Calculated properties

an O vacancy occupied by a single H atom in amorphous In-Ga-Zn-O (In:Ga:Zn = 1:2:1) (defect charge +1, H bridging Ga and Zn at 1.60 and 1.99 Å respectively, H to nearest O 2.63 Å) was studied in r2SCAN (remark: a learned potential made the glass; this method's wavenumbers just missed their lab check), where its highest harmonic wavenumber of H equals 1695 cm-1 and its Bader charge of H equals -0.41 e.
A N–N defect pair (N_O–N_O) in alpha-Al2O3 (R-3c) (charge +1, spin 1/2, about C1 symmetry, nucleus: O with 4 Al at 1.83 to 2.03 Å, 2.87 Å from the atom with the most spin) was studied in HSE06, where its net p spin on the atom (in its PAW sphere) equals 0.013 electrons.
A surface Ga atom (bonded to 4 N; 1.7 Å below the surface's top heavy atom; one of 6 alike) of GaN(10-10) with one NH2 adsorbed at each top-layer Ga site and one H at each top-layer N site was studied in PBEsol ΔSCF on r2SCAN+rVV10 geometries (remark: its lab check passed, but had no case like this; its calibration, in a metal, may not carry over), where its core-level Ga 2p3/2 binding energy (from the vacuum level, calibrated to one measured line) equals 1120.92 eV.
the gas-phase reaction SiBr2I2 → SiBr2I + I was studied in a collision-limit estimate on CCSD(T)//PBE0-D3(BJ) with Lindemann falloff (remark: not checked against measurements), where its log10 of an upper bound on the rate constant in s⁻¹ (300 °C, in 100 Pa of N2) equals -10.0.
a free-standing (011) film of 7 cation layers cut from polar orthorhombic (Pca21) ZrO2 (polar axis c, bare) was studied in r2SCAN+rVV10 (remark: not checked against measurements; includes the effect of the field from its faces' net charge; it may have no barrier to the lower form; only metastable), where its excess energy per surface area (mean of both faces, relative to the crystal) equals 1.950 J/m², its energy relative to the bulk monoclinic (P21/c) phase equals 692.6 meV per cation and its energy above the lowest structure found for this film equals 59 meV per cation.
I incorporated on the C sublattice in 4H-SiC (Wyckoff 2b site, 4-fold coordinated by Si, mean neighbour distance 1.88 Å) was studied in DD-RSH-CAM, where its zero phonon line (hole capture at charge +2) equals 1.86 eV, its relaxation energy (hole capture at charge +2) equals 0.40 eV, its mean phonon energy (hole capture at charge +2) equals 73 meV, its lower bound on the Huang Rhys factor (hole capture at charge +2) equals 5.5, its classical barrier to nonradiative capture (hole capture at charge +2) equals 1.32 eV and its emission peak if radiative (hole capture at charge +2) equals 1.46 eV.
V_O defect in amorphous Ga-Zn oxide, Ga/Zn = 2/1 was studied in HSE06 (relaxed in HSE06) (remark: a learned potential made the glass; not checked against measurements; in r2SCAN it would probably ionise first at most sites; a larger cell would probably lower r2SCAN's barrier at some sites), where its standard deviation over sites of the lowest single-hop barrier (charge 0, the vacancy moves) equals 0.59 eV.
Pd on a lattice site in Ta (Im-3m) was studied in r2SCAN + defect scattering theory, where its residual resistivity in the dilute limit equals 3.04 μΩ cm per at.%.
Si–O bond scission by water in the aqueous phase for silicon oxynitride modeled as the Si(NH2)(OH)2-OSiH3 cluster (microsolvated by 3 additional waters, in pure water, associative channel) was studied in LC-ωPBE-D3(BJ)/SMD//B3LYP-D4 (remark: this method missed its lab check; the change with temperature is unreliable; probably overstates the barrier, as another protonated group would leave first), where its log10 of the Eyring rate per bond in s⁻¹ (80 °C, in pure water) equals 2.4 and its log10 of the Eyring rate per bond in s⁻¹ (160 °C, in pure water) equals 2.9.
The reaction Ru(tmm)(CO)3 → Ru(tmm)(CO)2* + CO* (Ru(tmm)(CO)3 = tricarbonyl(trimethylenemethane)ruthenium) at a full inhibitor layer of trimethoxy(propyl)silane (bound by Si(nPr)(OMe)3 → SiC5H13O2* + CH3O*; 1.7 per nm²), less one molecule per cell, on bare TiN(100) (1.78 nm² cell) was studied in r2SCAN+rVV10 (remark: not checked against measurements), where its transition-state energy (relative to the separated reactants) equals -0.67 eV, its activation barrier (from the adsorbed state) equals 1.02 eV, its shift of the transition-state energy by the inhibitor (inhibited less uninhibited surface, each at its best site) equals 0.10 eV and its reaction energy (from the separated reactants to the adsorbed products) equals -0.99 eV.
Within RPBE//rev-vdW-DF2, the reaction CHCHCCH* + O* → CHCCHC* + OH* on Ru(10-11) (remark: not checked against measurements) is found to have a reaction energy (each species adsorbed separately) of 0.29 eV.
Within harmonic transition-state theory on RPBE//rev-vdW-DF2, the reaction SiBr3I* → SiBr3* + I* on Si-terminated C54-TiSi2(111) (remark: the reactant is unbound in this method, so this means little) is found to have a log10 of the forward rate constant in s⁻¹ (200 °C) of 9.7, a log10 of the forward rate constant in s⁻¹ (300 °C) of 10.2 and a log10 of the forward rate constant in s⁻¹ (400 °C) of 10.6.
The initial uptake of dimethylbis(methylcyclopentadienyl)hafnium after the inhibitor aniline (100 Pa; a layer with a one-molecule gap in each cell wherever it stays) on bare tungsten(110) versus amorphous SiO2, OH coverage 4.1 nm⁻² (precursor pressure at the surface 10 Pa) was studied in transition-state theory on rev-vdW-DF2//r2SCAN+rVV10 (no better than guessing on published processes) (remark: this method missed its lab check on sticking probabilities; first steps on ideal surfaces, not a film's selectivity; one patch of a glass that a learned potential made; the slab has a lower form; this approach missed its lab check on selectivity; uptake on W(110) may be too high), where its log10 of the uptake rate on W(110) over that on SiO2 (150 °C) equals 1.4, its log10 of the uptake rate on W(110) over that on SiO2 (250 °C) equals 2.3 and its log10 of the uptake rate on W(110) over that on SiO2 (350 °C) equals 2.9.
scission of surface-bound CH2CNCH2 into surface-bound CH2N and CH2C on the Al termination of θ-CuAl2(001) was studied in optB88-vdW//rev-vdW-DF2 (remark: the same calculation in rev-vdW-DF2 missed its lab check; the surface itself rearranges; the barrier may be too low, as DFT didn't follow the whole path), where its activation barrier from the adsorbed reactant equals 1.29 eV.
a single F-for-O substitution in an amorphous oxide with cation composition In:Ga:Zn = 1:1:2 (where the host O had bonds of 1.83 Å to Ga and 1.95, 1.97 and 2.05 Å to Zn, Fermi level at the bottom of the conduction band, with respect to 1/2 F2 and 1/2 O2) was studied in HSE06 (remark: a learned potential made the glass; not checked against measurements; one site in one model), where its formation energy (charge +1) equals -0.33 eV and its formation energy (charge -1) equals 1.02 eV.
Within r2SCAN, a Bi–C defect pair (Bi_Si–C_i) in diamond cubic Si (q = +1, point group Cs) is found to have a mean distance from C to 2 Si neighbours (for the defect's C, 64-site cell, one k-point) of 1.747 Å and a net spin moment of 0 μB.
Within rev-vdW-DF2, a 3-atom W cluster on bare wurtzite ZnO(10-10) (unreacted with the surface) (remark: the same calculation in r2SCAN+rVV10 missed its lab check; rests on an intact structure that is metastable against reacting with the surface) is found to have an energy of the heaped or upright form less the flat-lying form of 0.01 eV.
H2O adsorbed on a full inhibitor layer of hexafluoroacetylacetone (enol) (bound by Hhfac → C5HO2F6* + ½ H2; 2.7 per nm²) on clean copper (111) surface (in-plane cell area 1.48 nm²) was studied in transition-state theory on rev-vdW-DF2//r2SCAN+rVV10 (remark: r2SCAN+rVV10 missed its lab check on layers' densities and losses; includes a rearrangement of the surface), where its log10 of the rate constant of molecular desorption in s⁻¹ (150 °C) equals 12.4.
A Zn atom (bonded to 4 O at 1.89 to 2.13 Å) in amorphous phase of In-Ga-Zn-O with 2:1:1 cation stoichiometry (quenched, defect-free, sample ID 5) was studied in LAK on r2SCAN geometries (remark: such values missed their lab check; a learned potential made the glass), where its quadrupole coupling C_Q of ⁶⁷Zn equals -26.0 MHz.
The initial uptake of tetrakis(dimethylamido)hafnium after the inhibitor trimethoxy(propyl)silane (100 Pa; a full layer wherever it stays) on bare tungsten(110) versus amorphous Ta2O5, OH coverage 4.7 nm⁻² (precursor pressure at the surface 10 Pa) was studied in transition-state theory on r2SCAN+rVV10 (no better than guessing on published processes) (remark: this method missed its lab check on sticking probabilities; first steps on ideal surfaces, not a film's selectivity; one patch of a glass that a learned potential made; the slab has a lower form; this approach missed its lab check on selectivity; uptake on Ta2O5 may be too high), where its log10 of the uptake rate on W(110) over that on Ta2O5 (150 °C) equals -15.6.
Within transition-state theory on rev-vdW-DF2//r2SCAN+rVV10, the reaction O-[C5H13O2Si]* + Hf(NMe2)4 → O-Hf(NMe2)3* + [C5H13O2Si]NMe2 (Hf(NMe2)4 = tetrakis(dimethylamido)hafnium) at a full inhibitor layer of trimethoxy(propyl)silane (bound by Si(nPr)(OMe)3 + H* → SiC5H13O2* + CH4O; 2.8 per nm²) on amorphous SiO2 surface bearing 4.1 OH groups per nm² (10 Pa gas pressure, 1.45 nm² cell) (remark: not checked against measurements; one patch of a glass that a learned potential made; the slab has a lower form; with estimated vibrations) is found to have a log10 of the rate constant of the reaction from the adsorbed state in s⁻¹ (250 °C) of -19.5.
Within HSE06 on r2SCAN geometries, an In atom (bonded to 5 O; 3.86 Å from the defect) at an O vacancy (charge +2; the missing O was bonded to 2 In, 1 Ga and 1 Zn; nearest metals Zn at 1.9 Å, Ga at 2.0 Å, In at 2.4 Å, In at 2.6 Å and Ga at 3.3 Å) in amorphous phase of In-Ga-Zn-O with 2:1:2 cation stoichiometry (remark: such values missed their lab check, which had only other elements; a learned potential made the glass) is found to have a quadrupole coupling C_Q of ¹¹⁵In of 270 MHz.
A C–Ti defect pair (C_Si–Ti_Si) in beta-Si3N4 (defect charge -2, C1 point symmetry) was studied in RPBE at r2SCAN's lattice (remark: the ground state's spin is unsure; the defect has a further local mode, which wasn't calculated; further local modes may be missing), where its bond length C-N (the shortest at the defect) equals 1.416 Å.
Within B2GP-PLYP-D3(BJ)//ωB97X-D3(BJ), the gas-phase dissociative ionization e⁻ + C2H3F → CHF=CH + H⁺ + 2 e⁻ (parent molecule: fluoroethylene) (remark: this method's mean absolute error is over its lab check's limit) is found to have a thermochemical threshold energy at 0 K of 18.43 eV.